HSE06 gives Al substituting for Ga in GaAs (neutral) a distance from Al to As (the 4 nearest As) of 2.45 Å and a stretching force constant between Al and As (the 4 nearest As) of 6.2 eV/Å².